Calculated properties

crystal & symmetry & case & functional & remark & result \\
\hline
RbICl & P-1 & - & HSE06 & - & calculated smallest valence-to-conduction band gap at the same k-point 3.070 eV \\
C54 Al$_2$Ru & - & - & r²SCAN+SOC & - & calculated energy separation between the highest filled and lowest empty states 0.162 eV \\
Nb5Ru & C2/m & Mo substituting for Nb (site 1 of 3), 1 in 20 & GGA-PBEsol & - & electronic density of states near the Fermi level (within about 0.4 eV) 0.790 states/eV per atom \\
MgY$_3$Zn$_4$ & R-3m, No. 166 & neutral yttrium antisite on the magnesium site, 32-atom supercell, referenced to the pure elements & HSE06 & doubtful: it includes the strain energy of another functional's geometry & formation energy E$_f$ -0.06 eV \\
L10 NiPt & P4/mmm, No. 123 & gallium on the platinum site, 1/16 substitution & r²SCAN & - & electronic density of states near the Fermi level (within about 0.4 eV) 0.931 states/eV per atom; electron spin polarization in an energy window around E$_F$ -56.19 %; M$_{tot}$ per cell 19.2 Bohr magnetons; maximum site-projected spin moment 0.961 Bohr magnetons \\
Ni2AuZn & I-4m2 & - & SevenNet-l3i5 (machine-learned potential) & - & B$_0$ 140 GPa \\
Au$_7$In$_6$Sb$_2$ & P-3m1, No. 164 & (10-10) slab, thickness t = 7.9 Å & r²SCAN & - & electronic density of states near the Fermi level (within about 0.2 eV) 0.294 states/eV per atom \\
O$_4$Sr$_2$Tc & - & slab cut parallel to the (001) plane, approx. thickness 13 Å, Ba instead of the outermost Sr & GGA-PBEsol & - & work function 1.28 eV \\